Computed values

Calculations on an O vacancy holding one H in amorphous InGaZnO4 of low density (5.24 g/cm³) (mean over sites) with HISS (remark: a learned potential made the glass; not checked against measurements) yield a reaction energy per H of filling the vacancy from H2 gas (negative if favourable) (charge 0 when empty and +1 when filled, Fermi level at the conduction band minimum) of 0.00 eV and a reaction energy per H of filling the vacancy from H2 gas (negative if favourable) (charge +2 when empty and +1 when filled, Fermi level at the conduction band minimum) of -1.19 eV.